Al<sub>5</sub>Ga in P-6m2, No. 187, In replacing Ga (In<sub>Ga</sub>), 1/4 substitution
functional: DFT (r2SCAN)
lattice constant a: 2.852 Å
cell length c: 14.15 Å
mean dopant–neighbour distance over the 12 closest atoms: 2.919 Å
relative change in volume per atom: 2.456 %